Calculated properties

compound  symmetry  case  theory  remark  gallium-69 contact hyperfine constant [MHz]  ⁶⁹Ga anisotropic hyperfine parameter b (A∥ = a + 2b) [MHz]
wurtzite gallium nitride  P6$_{3}$mc, hexagonal  point defect Rh$_{Ga}$, charge 0, spin 1, about C3v symmetry, nucleus: Ga with 4 N at 1.94 to 1.96 Å, 3.15 Å from the atom with the most spin, mean of 3 alike  DD-PBE0 on HSE06 geometries  the isotropic part lacks core polarization  -11.9  0.59